First-principles data

trigonal PbSi$_{2}$CGe$_{2}$ (space group P3m1), -0.8% (0001) biaxial strain; vdW-DF-C09; theoretical band gap 0.00 eV
hexagonal Pt$_{6}$SiGe$_{2}$ (space group P$\bar{6}$); LDA; theoretical band gap 0.00 eV
MnBr2, sheet; r²SCAN0; theoretical band gap 5.65 eV
rhombohedral Ni$_{3}$Fe (space group R$\bar{3}$m), +1% (11$\bar{2}$0) biaxial strain; LDA; theoretical band gap 0.00 eV
hexagonal TiCrB (space group P$\bar{6}$2m); PBE; theoretical band gap 0.00 eV
trigonal Ba$_{2}$LaFe$_{3}$O$_{9}$ (space group P$\bar{3}$m1), under 10 GPa; LDA; theoretical band gap 0.00 eV
monoclinic AlBN$_{2}$ (space group Cm); PBEsol; theoretical band gap 2.23 eV
I-aurous bromide, +1% (110) biaxial strain; HSE06@PBE; theoretical band gap 2.35 eV
tetragonal RuNiAl$_{2}$ (space group P4/mmm); LDA (VWN); theoretical band gap 0.00 eV
gallium monoarsenide; PBE (remark: doubtful: the gap is so narrow that the bands may be crossed or inverted); theoretical band gap 0.13 eV [expt.: band gap = 1.42 eV (sphalerite, 298 K)]
tetragonal Sr$_{2}$ZrTiO$_{6}$ (space group P4mm); HSE03; theoretical band gap 3.21 eV
tetragonal CdSnO$_{2}$ (space group P4mm); vdW-DF2; theoretical band gap 1.19 eV
rock-salt InN (space group Fm-3m); PBEsol (remark: doubtful: so small a gap may close between the k-points); theoretical band gap 0.03 eV [expt.: InN (wurtzite, P63mc): band gap = 0.7 eV (298 K, approximate)]
BaLiAgGeSe4 (space group I-4), +1% uniaxial strain along [001]; WC; theoretical band gap 0.65 eV
rhombohedral Li$_{4}$NCl (space group R$\bar{3}$m), -3% (0001) biaxial strain; GW (G₀W₀@PBE); theoretical band gap 2.90 eV
tetragonal BST 50/50 (space group P4/mmm); PBE0; theoretical band gap 4.02 eV [expt.: Ba0.5Sr0.5TiO3 (alloy, Pm-3m): optical gap = 3.05 eV (film, spin-coated at 5500 rpm on Si, annealed at 850 C, Tauc plot from reflectance)]